DFT results

When the (101) surface of RhNi2Zn3 [P4/mmm] (8.3 Å film) is calculated with AM05 (remark: doubtful: it includes the strain energy of another functional's geometry), the surface energy is 2.61 J/m2. We ran SCAN+rVV10 on a neutral Cr vacancy (VCr) in Nb2Cr3Si [P63/mmc, #194] (36-atom cell, from the pure elements) (remark: doubtful: it includes the strain energy of another functional's geometry) and found that its defect formation energy is 3.27 eV. When Pt2NiAl3 [P4/mmm, #123] is calculated with LDA, the density of states within about 0.4 eV of the Fermi level is 0.368 states/eV per atom. When SnSi5N8 [F-43m] is calculated with LDA, the mean electron mass is 0.44 m_e.